* ordered WS0.5Se1.5 (space group #156): SCAN (remark: doubtful: it includes the strain energy of another functional's geometry) energy relative to the P-3m1 order with 20% unlike pairs -0.813 meV/atom